Calculated properties

[RPBE] NbO10Ta3 (Pm): calculated bandgap = 2.14 eV